Calculated properties

crystal  case  functional  remark  result
a-InGaZnO<sub>4</sub> (cooling rate 3 K/ps)  In atom (with a share of the trapped electrons; neighbours O at 2.10, 2.25, 2.42 and 2.45 Å; nearest metal Ga at 2.66 Å; 3.48 Å from the defect) at interstitial H (charge -1; as a hydroxyl; nearest metals Ga at 2.4 Å, Zn at 2.5 Å, Zn at 2.9 Å, Zn at 2.9 Å and Ga at 3.1 Å)  HSE06 ΔSCF on r2SCAN geometries  not checked against measurements; a learned potential made the glass; metals trap two of the electrons, and in HSE06 such forms are almost never as stable as charge +1; without the cell's charged background, about 0.2 eV higher per unit of positive charge  core-electron binding energy shift ΔCEBE of In 3d from the In mean in the defect-free film -0.47 eV
amorphous oxide with a metal composition of In:Ga:Zn = 2:1:1  In atom (neighbours O at 2.12, 2.14, 2.15, 2.19 and 2.35 Å; H at 1.75 Å; nearest metal Ga at 2.97 Å; 1.75 Å from the defect) at interstitial H (charge -1; as H on metal; nearest metals In at 1.8 Å, In at 1.9 Å, Ga at 2.8 Å, In at 3.4 Å and Ga at 3.5 Å)  HSE06 ΔSCF on r2SCAN geometries  not checked against measurements; a learned potential made the glass; usually not the lowest form at this charge; without the cell's charged background, about 0.2 eV higher per unit of positive charge  core-electron binding energy shift ΔCEBE of In 3d from the In mean in the defect-free film -0.26 eV
amorphous InGaO_x (In/Ga = 2/1)  In atom (with a share of the trapped electrons; neighbours O at 2.15, 2.23, 2.24, 2.27 and 2.31 Å; nearest metal In at 2.79 Å; 1.99 Å from the defect) at an O vacancy (charge 0; the missing O was bonded to 3 In and 1 Ga; nearest metals In at 1.7 Å, In at 2.0 Å, Ga at 2.2 Å, In at 2.7 Å and Ga at 3.3 Å)  r2SCAN ΔSCF  not checked against measurements; a learned potential made the glass; includes a lasting rearrangement of the glass  core-electron binding energy shift ΔCEBE of In 3d from the In mean in the defect-free film 0.03 eV
overlayer of Al<sub>2</sub>O<sub>3</sub> on (001)-oriented InP terminated by indium atoms  In atom (bonded to 3 O at 2.05 to 2.37 Å and 2 P at 2.61 to 2.82 Å; 0.2 Å into the InP from the interface) in a stack  r2SCAN ΔSCF on HSE06 geometries  atoms' shifts narrowly missed their lab check; one small model of the interface  In 3d binding energy shift relative to the average inside the InP layer 0.34 eV
amorphous In-Ga-Zn oxide (In:Ga:Zn = 10:1:1)  In atom (neighbours O at 2.06, 2.12, 2.21, 2.24, 2.24 and 2.63 Å; nearest metal In at 3.23 Å; 2.68 Å from the defect) at interstitial H (charge +1; as a hydroxyl; nearest metals In at 2.7 Å, In at 2.7 Å, In at 2.8 Å, In at 2.8 Å and In at 2.9 Å)  LAK ΔSCF on r2SCAN geometries  not checked against measurements; a learned potential made the glass; without the cell's charged background, about 0.2 eV higher per unit of positive charge  core-electron binding energy shift ΔCEBE of In 3d from the In mean in the defect-free film 0.40 eV
amorphous oxide with a metal composition of In:Ga:Zn = 1:1:2  In atom (neighbours O at 2.05, 2.19, 2.23, 2.24 and 2.37 Å; H at 1.78 Å; nearest metal Zn at 3.14 Å; 1.78 Å from the defect) at interstitial H (charge -1; as H on metal; nearest metals In at 1.8 Å, In at 2.0 Å, In at 2.9 Å, Zn at 3.0 Å and Zn at 3.0 Å)  HSE06 ΔSCF on r2SCAN geometries  not checked against measurements; a learned potential made the glass; usually not the lowest form at this charge; includes a lasting rearrangement of the glass; without the cell's charged background, about 0.2 eV higher per unit of positive charge  core-electron binding energy shift ΔCEBE of In 3d from the In mean in the defect-free film -0.84 eV
In<sub>2</sub>O<sub>3</sub> in the amorphous phase  In atom (with a share of the trapped electrons; neighbours O at 2.09, 2.20 and 2.27 Å; nearest metal In at 3.09 Å; 1.62 Å from the defect) at an O vacancy (charge 0; the missing O was bonded to 4 In; nearest metals In at 1.6 Å, In at 2.1 Å, In at 2.1 Å and In at 2.7 Å)  LAK ΔSCF on r2SCAN geometries  not checked against measurements; a learned potential made the glass; it may ionize in a larger cell  core-electron binding energy shift ΔCEBE of In 3d from the In mean in the defect-free film -0.33 eV
amorphous In-Ga-Zn oxide (In:Ga:Zn = 3:1:1)  In atom (neighbours O at 2.08, 2.20, 2.22, 2.25 and 2.46 Å; H at 1.79 Å; nearest metal Zn at 2.87 Å; 1.79 Å from the defect) at interstitial H (charge -1; as H on metal; nearest metals In at 1.8 Å, Zn at 1.9 Å, Ga at 2.7 Å, In at 2.9 Å and In at 3.3 Å)  r2SCAN ΔSCF  not checked against measurements; a learned potential made the glass; usually not the lowest form at this charge; without the cell's charged background, about 0.2 eV higher per unit of positive charge  core-electron binding energy shift ΔCEBE of In 3d from the In mean in the defect-free film -0.33 eV
amorphous oxide with a metal composition of In:Ga:Zn = 4:2:3  random atom, defect-free  HSE06 ΔSCF on r2SCAN geometries  not checked against measurements; a learned potential made the glass  In 3d core-level shift (CLS) averaged over 12 sites and referenced to the mean In binding energy in the defect-free film -0.02 eV; In 3d chemical shift with respect to the average In 3d binding energy in the defect-free film, lowest of 12 sites -0.50 eV; maximum ΔE<sub>B</sub>(In 3d) over 12 sites, referenced to the mean for In in the defect-free film 0.30 eV; 1σ spread of the In 3d core-level binding-energy shift over 12 sites 0.26 eV; mean shift in In 3d core-electron binding energy (ΔCEBE) across the 5 sites whose first coordination shell is 5 O, measured from the In average in the defect-free film 0.11 eV; mean shift in In 3d core-electron binding energy (ΔCEBE) across the 7 sites whose first coordination shell is 6 O, measured from the In average in the defect-free film -0.11 eV
a-HfO<sub>2</sub> on a-InGaZn<sub>4</sub>O<sub>7</sub>  In atom (bonded to 6 O at 2.12 to 2.41 Å; 6.0 Å into the amorphous InGaZn4O7 from the interface) in a stack  r2SCAN ΔSCF on HSE06 geometries  atoms' shifts narrowly missed their lab check; one small model of the interface  In 3d XPS peak shift towards higher binding energy from the average position inside the amorphous InGaZn<sub>4</sub>O<sub>7</sub> 0.24 eV
amorphous oxide with a metal composition of In:Ga:Zn = 2:1:2  In atom (with a share of the trapped electrons; neighbours O at 2.15, 2.19, 2.32, 2.44 and 2.61 Å; nearest metal In at 2.83 Å; 2.63 Å from the defect) at interstitial H (charge -1; as a hydroxyl; nearest metals Ga at 2.3 Å, In at 2.4 Å, In at 2.6 Å, Zn at 2.7 Å and In at 2.9 Å)  LAK ΔSCF on r2SCAN geometries  not checked against measurements; a learned potential made the glass; metals trap two of the electrons, and in HSE06 such forms are almost never as stable as charge +1; without the cell's charged background, about 0.2 eV higher per unit of positive charge  core-electron binding energy shift ΔCEBE of In 3d from the In mean in the defect-free film -0.19 eV
amorphous oxide with a metal composition of In:Ga:Zn = 1:3:2  In atom (with a share of the trapped electrons; neighbours O at 2.10, 2.22, 2.30 and 2.49 Å; nearest metal Ga at 2.65 Å; 3.44 Å from the defect) at interstitial H (charge -1; as a hydroxyl; nearest metals Ga at 2.4 Å, Zn at 2.5 Å, Zn at 2.5 Å, Zn at 2.7 Å and Ga at 2.7 Å)  r2SCAN ΔSCF  not checked against measurements; a learned potential made the glass; metals trap two of the electrons, and in HSE06 such forms are almost never as stable as charge +1; includes a lasting rearrangement of the glass; without the cell's charged background, about 0.2 eV higher per unit of positive charge  core-electron binding energy shift ΔCEBE of In 3d from the In mean in the defect-free film -0.36 eV
amorphous oxide with a metal composition of In:Ga:Zn = 1:2:1  In atom (with a share of the trapped electrons; neighbours O at 2.14, 2.17, 2.23 and 2.61 Å; nearest metal Zn at 2.66 Å; 2.4 Å from the defect) at interstitial H (charge -1; as a hydroxyl; nearest metals Ga at 2.3 Å, In at 2.4 Å, Ga at 2.6 Å, Zn at 2.6 Å and In at 2.6 Å)  LAK ΔSCF on r2SCAN geometries  not checked against measurements; a learned potential made the glass; metals trap two of the electrons, and in HSE06 such forms are almost never as stable as charge +1; includes a lasting rearrangement of the glass; without the cell's charged background, about 0.2 eV higher per unit of positive charge  core-electron binding energy shift ΔCEBE of In 3d from the In mean in the defect-free film -0.43 eV
a-SiO<sub>2</sub> on a-InGaZnO<sub>4</sub>  In atom (bonded to 5 O at 1.98 to 2.43 Å; 3.3 Å from the defect's centre; 0.7 Å into the amorphous SiO2 from the interface) at an O vacancy (charge 0; 1.3 Å into the amorphous InGaZnO4 from the interface) in a stack  HSE06 ΔSCF  atoms' shifts narrowly missed their lab check; one small model of the interface; includes a wider rearrangement of the stack  defect-induced shift in the In 3d binding energy of the same atom 0.51 eV
amorphous In-Zn oxide (In:Zn = 1:2)  In atom (neighbours O at 2.07, 2.11, 2.12, 2.16 and 2.16 Å; nearest metal Zn at 2.99 Å; 2.58 Å from the defect) at interstitial H (charge +1; as a hydroxyl; nearest metals Zn at 2.5 Å, Zn at 2.6 Å, In at 2.6 Å, In at 2.6 Å and Zn at 2.8 Å)  LAK ΔSCF on r2SCAN geometries  not checked against measurements; a learned potential made the glass; without the cell's charged background, about 0.2 eV higher per unit of positive charge  core-electron binding energy shift ΔCEBE of In 3d from the In mean in the defect-free film 0.07 eV
amorphous InGaO_x (In/Ga = 1/1)  In atom (with a share of the trapped electrons; neighbours O at 2.15, 2.24, 2.24, 2.30 and 2.44 Å; nearest metal Ga at 2.68 Å; 2.86 Å from the defect) at interstitial H (charge -1; as a hydroxyl; nearest metals Ga at 2.4 Å, Ga at 2.5 Å, Ga at 2.5 Å, Ga at 2.8 Å and In at 2.9 Å)  r2SCAN ΔSCF  not checked against measurements; a learned potential made the glass; it may ionize in a larger cell; metals trap two of the electrons, and in HSE06 such forms are almost never as stable as charge +1; includes a lasting rearrangement of the glass; without the cell's charged background, about 0.2 eV higher per unit of positive charge  core-electron binding energy shift ΔCEBE of In 3d from the In mean in the defect-free film -0.70 eV